Calculated properties

* DyTh3Pd12 (space group P-3m1): r²SCAN shear modulus 59 GPa, Young's modulus 157 GPa
* thallium pyrovanadate (space group P-3m1): HSE electronic permittivity 4.53, lowest optical vibration at Γ 11 cm⁻¹, highest vibration at Γ, with the longitudinal shift 924 cm⁻¹